Calculated properties

- tetragonal Ti2BiAlO6 (P4/mmm, tetragonal), P = 10 GPa: r²SCAN volumetric change -4.668 %
- tetragonal ordered RbCl0.8I0.2 (P4/mmm, tetragonal), P = 0.5 GPa: GGA-PBE (remark: without LO-TO splitting) ω_max(Γ) 162 cm-1
- tetragonal La2RuAlO6 (P4/mmm, tetragonal), P = 1.5 GPa: GGA-PBE (remark: doubtful) magnetic moment per atom 0.1 μB per atom
- monoclinic Cd3ZnS3Se (Pm, monoclinic): Stillinger-Weber (force field) G_H 39.04 GPa, aggregate Young's modulus Y (VRH) 97.46 GPa, Poisson's ratio from the Hill-averaged bulk and shear moduli 0.248, longitudinal wave velocity of the polycrystalline aggregate 4.860 km s⁻¹, transverse elastic wave velocity in the polycrystal 2.812 km s⁻¹, Debye temperature from elastic constants 320.9 K
- InNiO3 (P4mm), on the lattice of BiNiO3: r²SCAN density of states within about 0.2 eV of the Fermi energy 0.358 states/eV per atom
- AlCl3, 2D slab, biaxially strained in plane by +2%: r²SCAN electron affinity χ 2.0 eV
- monoclinic Pt2PdNiGe4 (Pm, monoclinic): GGA-PBEsol lattice parameter a 5.609 Å, b-axis length 3.616 Å, c 6.058 Å, mass density 11.43 g/cm³, average nearest-neighbour interatomic distance 2.439 Å, angle between the a and c axes of the conventional cell 90.10 °
- rhombohedral CrMnO3 (R3, rhombohedral): PET-OMat-S (machine-learned potential) G_H 87.62 GPa, aggregate Young's modulus Y (VRH) 225.3 GPa, elastic modulus C11 295.4 GPa, elastic modulus C12 133.0 GPa, elastic modulus C13 115.1 GPa, elastic modulus C33 266.8 GPa
- trigonal ordered Ga0.25Al0.75N (P3m1, trigonal), biaxial ε_∥ = -1.5%, (0001) plane: GGA-PBEsol static k value 9
- trigonal CdZn3S3Se (P3m1, trigonal): PET-MAD-S 1.6+D3(BJ) (machine-learned potential) wavenumber of the lowest-lying optical phonon at the Brillouin zone centre (negative if imaginary) 36.84 cm-1
- rhombohedral HfSiC2 (R3m, rhombohedral), under uniaxial strain of +1.5% in the [1-100] direction: GGA-PBE wavenumber of the lowest-lying optical phonon at the Brillouin zone centre (negative if imaginary) 131.4 cm-1, average electronic part of the relative permittivity 11.75, mean long-wavelength refractive index 3.428
- hexagonal ordered Hf0.5Ti0.5C (P-6m2, hexagonal): GGA-PBEsol E_form -0.8 eV/atom